| Formula | Symmetry | System | Functional | Remark | Result |
|---|---|---|---|---|---|
| Ba4Hf3ZrS12 | P-1 | - | GGA-PBEsol | - | directional harmonic mean hole mass ⟨1/m$_{h}$*⟩⁻¹ 0.337 m_e |
| Rb2ZnSeSO6 | R-3m | - | GGA-PBE | doubtful | directional harmonic mean hole mass ⟨1/m$_{h}$*⟩⁻¹ 7.670 m_e |
| Pb2TiSnO6 | Pmm2 | -1.5% biaxial strain in the (001) plane | GGA-PBEsol | - | directional harmonic mean hole mass ⟨1/m$_{h}$*⟩⁻¹ 0.533 m_e; E(ε) − E(0) 4.113 meV atom⁻¹; ⟨σ$_{∥}$⟩ (tension positive) -3.042 GPa |
| monoclinic Ag$_{3}$Cl$_{4}$Li | C2/m | +1.5% (001) biaxial strain | PBE+D3(BJ) | doubtful: the differences between the cells may be largely numerical noise or rounding | directional harmonic mean hole mass ⟨1/m$_{h}$*⟩⁻¹ 1.007 m_e |
| orthorhombic N$_{2}$SiZn | - | uniaxial strain ε = +1.5% along [100] | r²SCAN+rVV10 | - | directional harmonic mean hole mass ⟨1/m$_{h}$*⟩⁻¹ 1.136 m_e |
| rhombohedral InN$_{2}$Y | R$\bar{3}$m | - | GGA-PBE | - | directional harmonic mean hole mass ⟨1/m$_{h}$*⟩⁻¹ 0.616 m_e; isotropic shear modulus μ (Hill approximation) 76.37 GPa; aggregate Young's modulus Y (VRH) 197.1 GPa; c$_{11}$ 301.9 GPa; c$_{12}$ 99.17 GPa |
| rhombohedral AlGa$_{2}$ScSe$_{6}$ | R3 | - | r2SCAN meta-GGA | - | directional harmonic mean hole mass ⟨1/m$_{h}$*⟩⁻¹ 1.071 m_e |
| tetragonal HgI$_{4}$Na$_{2}$ | I$\bar{4}$ | -2% (001) biaxial strain | r2SCAN meta-GGA | - | directional harmonic mean hole mass ⟨1/m$_{h}$*⟩⁻¹ 1.014 m_e |
| monoclinic C$_{8}$Si$_{7}$Sn | Pm | sheared by +2.25% between the [010] and [001] axes | GGA-PBEsol | - | directional harmonic mean hole mass ⟨1/m$_{h}$*⟩⁻¹ 0.655 m_e |
| Si2GeO6 | C222 | +2% uniaxial strain along [100] | GGA-PBEsol | doubtful | directional harmonic mean hole mass ⟨1/m$_{h}$*⟩⁻¹ 2.801 m_e |
| Ruddlesden-Popper Sr2TiO4 | I4/mmm | +2% biaxial strain in the (110) plane | GGA-PBEsol | doubtful | directional harmonic mean hole mass ⟨1/m$_{h}$*⟩⁻¹ 1.523 m_e |
| tetragonal CaO$_{6}$SrZr$_{2}$ | P4/mmm | - | GGA-PBEsol | doubtful | directional harmonic mean hole mass ⟨1/m$_{h}$*⟩⁻¹ 1.251 m_e |
| cubic Al$_{4}$CaMgO$_{8}$ | F$\bar{4}$3m | - | DFT-LDA | doubtful | directional harmonic mean hole mass ⟨1/m$_{h}$*⟩⁻¹ 3.562 m_e |
| monoclinic MgO$_{6}$Zn$_{5}$ | Cm | - | GGA-PBE | - | directional harmonic mean hole mass ⟨1/m$_{h}$*⟩⁻¹ 0.581 m_e |
| Cs3Bi2Br9 | P-3m1 | +4.5% uniaxial strain along [1-100], other dimensions held | PBE+D4 | - | directional harmonic mean hole mass ⟨1/m$_{h}$*⟩⁻¹ 1.129 m_e |
| tetragonal CdGaInSe$_{4}$ | I$\bar{4}$ | - | GLLB-SC | - | directional harmonic mean hole mass ⟨1/m$_{h}$*⟩⁻¹ 0.354 m_e |
| monoclinic GaIn$_{2}$N$_{5}$Sc$_{2}$ | Cm | - | GGA-PBEsol | - | directional harmonic mean hole mass ⟨1/m$_{h}$*⟩⁻¹ 0.470 m_e; isotropic shear modulus μ (Hill approximation) 106.6 GPa; aggregate Young's modulus Y (VRH) 270.8 GPa; Poisson's ratio ν$_{H}$ in the Hill approximation 0.270; polycrystalline longitudinal elastic wave velocity v$_{l}$ 7.111 km/s |
| tetragonal O$_{6}$PbSn$_{2}$Sr | P4/mmm | - | GGA-PBE | doubtful | directional harmonic mean hole mass ⟨1/m$_{h}$*⟩⁻¹ 1.383 m_e |
| Sc2InGaSe6 | R3 | +1% biaxial strain in the (0001) plane | rVV10 | doubtful: the gap is so narrow that the bands may be inverted | directional harmonic mean hole mass ⟨1/m$_{h}$*⟩⁻¹ 0.637 m_e |
| rock-salt CsI | - | +3% (001) biaxial strain, out-of-plane dimension fixed | PBE+D3(BJ)+SOC | - | directional harmonic mean hole mass ⟨1/m$_{h}$*⟩⁻¹ 1.155 m_e; E(ε) − E(0) 8.222 meV atom⁻¹; ⟨σ$_{∥}$⟩ (tension positive) 0.697 GPa |
| monoclinic AlB$_{2}$N$_{2}$P | Cm | - | GGA-PBEsol | doubtful | directional harmonic mean hole mass ⟨1/m$_{h}$*⟩⁻¹ 0.506 m_e |
| Pb3As2O8 | C2 | - | GGA-PBE | doubtful | directional harmonic mean hole mass ⟨1/m$_{h}$*⟩⁻¹ 2.114 m_e |
| orthorhombic AsGa$_{3}$PSb | Imm2 | uniaxial strain ε = +1.2% along [001] | GLLB-SC | - | directional harmonic mean hole mass ⟨1/m$_{h}$*⟩⁻¹ 0.106 m_e |
| TiGeSi2O8 | Immm | +1% biaxial strain in the (100) plane | rSCAN | - | directional harmonic mean hole mass ⟨1/m$_{h}$*⟩⁻¹ 1.545 m_e; E(ε) − E(0) 2.370 meV atom⁻¹; ⟨σ$_{∥}$⟩ (tension positive) 4.669 GPa |
| trigonal C$_{5}$Si | P3m1 | +0.75% (0001) biaxial strain | GGA-PBEsol | - | directional harmonic mean hole mass ⟨1/m$_{h}$*⟩⁻¹ 0.524 m_e; E(ε) − E(0) 1.886 meV atom⁻¹; ⟨σ$_{∥}$⟩ (tension positive) 5.765 GPa |
| BiSbS3 | C2 | +1.2% biaxial strain in the (100) plane | r2SCAN meta-GGA | - | directional harmonic mean hole mass ⟨1/m$_{h}$*⟩⁻¹ 1.062 m_e |
| orthorhombic Mg$_{2}$S$_{3}$SeZn$_{2}$ | Amm2 | -1% (100) biaxial strain | GGA-PBE | - | directional harmonic mean hole mass ⟨1/m$_{h}$*⟩⁻¹ 0.478 m_e; E(ε) − E(0) 1.667 meV atom⁻¹; ⟨σ$_{∥}$⟩ (tension positive) -1.111 GPa |
| MgCdZn2O4 | Amm2 | -2.4% biaxial strain in the (001) plane | PBEsol+D3 | - | directional harmonic mean hole mass ⟨1/m$_{h}$*⟩⁻¹ 0.507 m_e; E(ε) − E(0) 8.902 meV atom⁻¹; ⟨σ$_{∥}$⟩ (tension positive) -4.541 GPa |
| tetragonal HfO$_{4}$Zr | P$\bar{4}$m2 | same cell size and shape as HfTiO$_{4}$ | DFT-LDA | doubtful | directional harmonic mean hole mass ⟨1/m$_{h}$*⟩⁻¹ 0.991 m_e |
| tetragonal BaO$_{2}$ | - | uniaxially strained by +2% along [100], zero transverse strain | GGA-PBEsol | - | directional harmonic mean hole mass ⟨1/m$_{h}$*⟩⁻¹ 2.628 m_e; E(ε) − E(0) 2.265 meV atom⁻¹; stress along the uniaxial loading direction (positive for tension) 2.637 GPa |
| GeHf2N4 | Pm | - | GGA-PBEsol | doubtful | directional harmonic mean hole mass ⟨1/m$_{h}$*⟩⁻¹ 2.216 m_e |
| tetragonal HfN$_{2}$Pb | P4/nmm | - | vdW-DF | - | directional harmonic mean hole mass ⟨1/m$_{h}$*⟩⁻¹ 0.276 m_e |